Simulation summary

At the ωB97M-V/SMD//B3LYP-D4 level, the third transition state in the aqueous cleavage of the Si-Sb bond of SiH2(OH)-SbH2 (a cluster model of antimony-doped silicon) by NH2O⁻ (3 further explicit waters, etchant at 1 mol/L, associative path; at this point: H transfer) shows an IAO net charge q(Si) of the central atom of 1.34 e and a leaving-antimony IAO charge of -0.19 e.

According to ωB97M-V/SMD//B3LYP-D4, the third transition state in the aqueous cleavage of the Si-Si bond of SiH2(SiH3)-SiH3 (a cluster model of silicon) by F⁻ (4 further explicit waters, etchant at 1 mol/L, associative path; at this point: 2 H transfers) has an IAO net charge q(Si) of the central atom of 0.90 e and a leaving-silicon IAO charge of 0.01 e.

According to ωB97M-V/SMD//B3LYP-D4, the second intermediate in the aqueous cleavage of the Si-P bond of SiF3-PH2 (a cluster model of phosphorus-doped silicon) by OH⁻ (3 further explicit waters, etchant at 1 mol/L, associative path; at this point: with the bond broken and a new group on the center) has an IAO net charge q(Si) of the central atom of 2.11 e, a leaving-phosphorus IAO charge of -0.53 e and a Wiberg bond index of the newly formed Si–O bond of 0.91.

At the ωB97M-V/SMD//B3LYP-D4 level, the third transition state in the aqueous cleavage of the Si-Ge bond of SiH(OH)2-GeH3 (a cluster model of SiGe) by HF2⁻ with NH4⁺ (3 further explicit waters, etchant at 1 mol/L, its parts already together, associative path; at this point: H transfer) shows an IAO net charge q(Si) of the central atom of 1.73 e and a leaving-germanium IAO charge of -0.16 e.

According to ωB97M-V/SMD//B3LYP-D4, the second intermediate in the aqueous cleavage of the Si-Si bond of Si(OH)3-Si(SiH3)(GeH3)2 (a cluster model of SiGe) by HF (3 further explicit waters, etchant at 1 mol/L, associative path; at this point: with the bond broken and a new group on the center) has an IAO net charge q(Si) of the central atom of 2.00 e, a leaving-silicon IAO charge of -0.45 e and a Wiberg bond index of the newly formed Si–F bond of 0.63.

At the ωB97M-V/SMD//B3LYP-D4 level, the second intermediate in the aqueous cleavage of the Si-Si bond of Si(SiH3)(OH)2-SiH3 (a cluster model of silicon) by F⁻ (1 further explicit water, etchant at 1 mol/L, associative path; at this point: with the bond broken and a new group on the center) shows an IAO net charge q(Si) of the central atom of 1.57 e, a leaving-silicon IAO charge of -0.27 e and a Wiberg bond index of the newly formed Si–F bond of 0.58.

At the ωB97M-V/SMD//B3LYP-D4 level, TS3 of aqueous Si-Ge bond cleavage in Si(OH)3-GeH3 (a SiGe cluster model) by HF2⁻ with NH4⁺ (3 further explicit waters, etchant at 1 mol/L, its parts already together, associative path; at this point: 2 H transfers) shows an IAO net charge q(Si) of the central atom of 1.96 e and a leaving-germanium IAO charge of -0.12 e.

At the ωB97M-V/SMD//B3LYP-D4 level, the fourth transition state in the aqueous cleavage of the Si-Si bond of SiH2(OH)-SiH3 (a cluster model of silicon) by HF2⁻ with NH4⁺ (3 further explicit waters, etchant at 1 mol/L, its parts already together, associative path; at this point: H transfer) shows an IAO net charge q(Si) of the central atom of 1.44 e and a leaving-silicon IAO charge of -0.08 e.

At the ωB97M-V/SMD//B3LYP-D4 level, the third transition state in the aqueous cleavage of the Si-Si bond of SiF-Si at a corner of a ten-atom cage cut from silicon and capped with H, as on a (111) face (a cluster model of silicon) by F⁻ with NH4⁺ (3 further explicit waters, etchant at 1 mol/L, its parts already together, associative path; at this point: H transfer) shows an IAO net charge q(Si) of the central atom of 1.19 e and a leaving-silicon IAO charge of -0.13 e.